## Al (space group Fm$\bar{3}$m, cubic), substrate-free layer, 1.79 nm thick, parallel to the (100) plane, at 300 K, for charge transport in the [001] direction in a slab of 9 atomic planes
RPBE on rescaled r2SCAN geometries results
remark: not checked against measurements
ballistic conductance divided by width (G$_b$/W): 33.1 G₀/nm
ballistic conductance per unit area: 1.40 ×10¹⁵ S/m²
ratio of ballistic conductance per cross-sectional area to that of the bulk: 0.917
conductivity ratio σ/σ$_{bulk}$ assuming equal, constant relaxation times: 0.879

## cleavage of the Hf–O bond of the hafnium silicate cluster model HfF$_3$-OSi(OH)$_3$ by HF$_2$⁻ in water, extra explicit waters: 3, etchant: 1 M, path: new group binds to the metal first
PBE0-D3(BJ)/SMD//B3LYP-D4 results
remark: this method missed its lab check; includes the metal's uptake of water; the metal may hold too few waters; forms with a further bridge, which can be much lower, were left out
product-complex free energy at 25 °C, referenced to the free reactants: -126.1 kJ mol⁻¹

## amorphous In-Ga mixed oxide with a molar In-to-Ga ratio of 3:1, O atom (bonded to 2 In and 1 Ga; 2.88 Å from the defect) at an O vacancy holding one H (charge -1; as H on metal; the missing O was bonded to 3 In and 1 Ga; nearest metals Ga at 1.6 Å, In at 2.3 Å, In at 2.6 Å, In at 3.0 Å and In at 3.6 Å)
r²SCAN results
remark: such values missed their lab check; a learned potential made the glass; it may ionize in a larger cell; metals trap two of the electrons, and in HSE06 such forms are almost never as stable as charge +1
NQCC C_Q for ¹⁷O: 4.53 MHz
EFG asymmetry parameter η: 0.63

## OH-terminated m-HfO$_2$($\bar{1}$11) (terminal OH: 2.3 nm⁻², bridging OH: 2.3 nm⁻²), C atom (bonded to 3 H and C) of intact adsorbed BuSH, at a coverage of 0.76/nm²
r2SCAN ΔSCF on r2SCAN+rVV10 geometries results
remark: not checked against measurements
core-level C 1s binding-energy shift (relative to C bonded to 3 H and C in gaseous BuSH): -1.03 eV
initial-state part of the C 1s shift (relative to C bonded to 3 H and C in gaseous BuSH): -0.02 eV
final-state (screening) part of the C 1s shift (relative to C bonded to 3 H and C in gaseous BuSH): -1.01 eV

## initially unpassivated copper (110) surface with iodine adsorbed to an areal density of 8.4 atoms/nm², reaction 1/2 I2(g) → I(surface), 0.72 nm² surface cell
rev-vdW-DF2//r2SCAN+rVV10 results
remark: r2SCAN+rVV10 missed its lab check; a rebuilt layer, which a real surface needn't reach
average ΔE of reaction over the coverage range from zero to the present coverage: -1.45 eV
mean reaction energy between 5.6 nm⁻² and this coverage: -0.52 eV

## Co at the coincidence interface of Mo(001) with TiN(001), substituting for Mo 1.7 Å from the interface plane, one solute atom per 0.79 nm², matched at 8:9 surface cells, rotated by 45°, TiN strained by -0.7% and -0.7%
r²SCAN results
remark: not checked against measurements; an idealized interface, with no sites tried inside the TiN
segregation energy ΔE$_{seg}$ from a bulk Mo substitutional site (negative if bound): -0.47 eV

## the reaction cyclo[C(CH2CH3)CH2CH2CH2CH2]* → cyclo[C(CH2CH3)CH2CH2CH2CH]* + H* on Al/Co-terminated CoAl(110)
RPBE//rev-vdW-DF2 results
remark: not checked against measurements
ΔE$_{rxn}$ (species adsorbed separately): -0.80 eV

## amorphous SiO2 with 4.1 OH per nm², reaction [C4H10O2Si]H* + RuO4 → [C4H10O2Si]ORuO2(OH)* at a full inhibitor layer of butyltrihydroxysilane (bound by Si(nBu)(OH)3 + H* → SiC4H11O2* + H2O; 2.8 per nm²), less one molecule per cell,, 1.45 nm² cell, gas at 10 Pa
transition-state theory on rev-vdW-DF2//r2SCAN+rVV10 results
remark: not checked against measurements; an unconfirmed saddle; one patch of a glass that a learned potential made; the slab has a lower form; with estimated vibrations
activation energy of the reaction from the adsorbed state, from the local Arrhenius slope at 250 °C: 0.99 eV
lg(k/s⁻¹) for the reaction starting from the adsorbed state, 250 °C: 2.0
log10 k$_r$ (reverse reaction, k$_r$ in s⁻¹) at 250 °C: -3.4
log10 of the reactive uptake coefficient at 250 °C: -9.4

## a Ge dangling bond (backed by three O) with added H near the interface of nitrided GeO2 on Ge(001), 5.1 Å into the amorphous GeO2 from interface 1
r²SCAN results
remark: one site in one model; the defect moves or rebonds away from this site; a lower structure may be missing; not checked against measurements
H binding energy with respect to the isolated atom, Fermi energy at the valence-band edge of Ge (positive if binding is favourable): 3.45 eV
H detachment energy to a free atom (electron chemical potential at Ge midgap, positive if bound): 3.58 eV

## Si(100)-(2×1), with one OH and one H on each dimer, and every OH on the same side of the row, etch step (*Si)2(*SiH)Si(OH) + HCl(g) → (*Si)2SiCl(OH) + *SiH2 (HCl breaking the Si-Si dimer bond), 1.18 nm² cell
ωB97M-V//r2SCAN+rVV10 with a CCSD(T) cluster correction results
remark: r2SCAN+rVV10 missed its lab check on barriers
energy barrier from the adsorbed state: 1.25 eV
apparent activation barrier relative to the separated reactants: 0.83 eV
activation energy of the reverse reaction: 1.82 eV

## formation of CH$_3$* and SiF* from SiFCH$_3$* on (021)-oriented C49-TiSi$_2$ with silicon termination (axis convention a < c < b)
harmonic transition-state theory on optB88-vdW//rev-vdW-DF2 results
remark: the same calculation in rev-vdW-DF2 missed its lab check on barriers
log10(k$_1$/s⁻¹), forward step, T = 200 °C: -0.6
log10(k$_1$/s⁻¹), forward step, T = 300 °C: 1.6
log10(k$_1$/s⁻¹), forward step, T = 400 °C: 3.2
base-10 logarithm of the per-site reverse rate constant in s⁻¹ at 300 °C and unit coverages: -0.7

## S substituting for Al at the Al$_3$Sc(111)/Ti-terminated TiN(111) coincidence interface, Γ = 1/0.87 atoms/nm², 1:4 interface supercell, twisted by 0°, TiN lattice strained -3.4% and -3.4%
r²SCAN results
remark: not checked against measurements; an idealized interface, with no sites tried inside the TiN
lowest segregation energy, referenced to a substitutional site in bulk Al$_3$Sc (negative values favour segregation): -0.81 eV

## clean Ru(0001), Si atom (in SiH; bonded to H, and to 3 Ru of the surface) of reacted SiH2 (split into SiH (on Ru) and H (on Ru)), at a coverage of 0.99/nm²
r2SCAN ΔSCF on r2SCAN+rVV10 geometries results
remark: not checked against measurements; other products may be lower
Si 2p3/2 binding energy shift relative to Si bonded to 2 H in gas-phase SiH$_2$, with the work function of the adsorbate-free surface added: -4.48 eV
silicon 2p3/2 chemical shift (initial-state part, relative to silicon bonded to 2 H in SiH$_2$ vapour, after adding the work function of the surface without adsorbates): 0.07 eV
relaxation contribution to the Si 2p3/2 chemical shift relative to Si bonded to 2 H in the free SiH$_2$ molecule, after addition of the adsorbate-free substrate's work function: -4.55 eV

## SrHfO$_3$ in the perovskite structure with 1 H_i and 1 Hf-site Sc per 8 f.u., most favorable arrangement found, cell and ions relaxed, space group P1, pseudo-cubic axes with a ≤ b ≤ c, monodomain fixed-strain response at 0 K
GGA-PBEsol results
remark: not checked against measurements
effective dielectric constant along the c axis over a ±1 MV/cm field range: 31.2
electric-field-induced polarisation in the c direction at 1 MV/cm: 2.67 μC cm⁻²
energy-storage density W at E = 1 MV/cm (E ∥ c): 1.33 J/cm³

## diamond-cubic Ge (space group Fd-3m), O on Ge's site, net spin 0 μB at charge 0 and 1 μB at charge -1
HISS results
remark: it has rearranged away from the named sites; such values missed their lab check
luminescence band width at 0 K for capture of an electron by the defect with charge 0: 0.09 eV
luminescence band width at 0 K for capture of a hole by the defect with charge -1: 0.09 eV

## rutile TiO2 with 1 In for Ti and 1 Ta for Ti in 8 formula units, lowest arrangement found, stress-free, space group Cm, the ideal rutile cell's axes a ≤ b
LDA results
remark: not checked against measurements; functionals give different space groups
unit-cell dimension a: 4.618 Å
lattice constant b: 4.618 Å
unit-cell edge length c: 2.977 Å
V/Z: 31.75 Å3
maximum absolute deviation of the lattice angles α, β, γ from 90°: 0.4 deg